DFT results

[r2SCAN+U] NbVO4 (C2/m): mean Bader charge (Nb) = 2.84 e, mean Bader charge (V) = 2.01 e, mean Bader charge (O) = -1.21 e
[r2SCAN] AgRhS2 (P63/mmc): mean Bader charge (Ag) = 0.32 e, mean Bader charge (Rh) = 0.64 e, mean Bader charge (S) = -0.48 e
[r2SCAN] Mg3ZrAu2 (Pmc21, no. 26): mean Bader charge (Mg) = 1.52 e, mean Bader charge (Zr) = 1.10 e, mean Bader charge (Au) = -2.84 e
[r2SCAN] YFe2GaC (Cmcm, no. 63): mean Bader charge (Y) = 1.82 e, mean Bader charge (Fe) = 0.13 e, mean Bader charge (Ga) = -0.52 e, mean Bader charge (C) = -1.57 e
[r2SCAN] BaSrBiMgO6 (F-43m): mean Bader charge (Ba) = 1.59 e, mean Bader charge (Sr) = 1.66 e, mean Bader charge (Bi) = 2.62 e, mean Bader charge (Mg) = 1.77 e, mean Bader charge (O) = -1.27 e
[r2SCAN+U] Ag2VF6 (P21/c, no. 14): mean Bader charge (Ag) = 0.85 e, mean Bader charge (V) = 2.42 e, mean Bader charge (F) = -0.69 e
[r2SCAN] La3Ga2Si3 (Cmcm, no. 63): mean Bader charge (La) = 1.35 e, mean Bader charge (Ga) = -0.60 e, mean Bader charge (Si) = -0.95 e
[r2SCAN] SrLaIr2Ge4 (Amm2, no. 38): mean Bader charge (Sr) = 1.40 e, mean Bader charge (La) = 1.59 e, mean Bader charge (Ir) = -1.23 e, mean Bader charge (Ge) = -0.13 e
[r2SCAN] TiFeRuRh (F-43m, no. 216): mean Bader charge (Ti) = 1.50 e, mean Bader charge (Fe) = 0.52 e, mean Bader charge (Ru) = -0.94 e, mean Bader charge (Rh) = -1.08 e
[r2SCAN] KCu7S4 (P1, no. 1): mean Bader charge (K) = 0.83 e, mean Bader charge (Cu) = 0.40 e, mean Bader charge (S) = -0.90 e
[r2SCAN] AgV4Se8 (C2/m, no. 12): mean Bader charge (Ag) = 0.43 e, mean Bader charge (V) = 1.40 e, mean Bader charge (Se) = -0.75 e
[r2SCAN+rVV10] In2SnSe (I-42d, no. 122): mean Bader charge (In) = 0.56 e, mean Bader charge (Sn) = -0.25 e, mean Bader charge (Se) = -0.87 e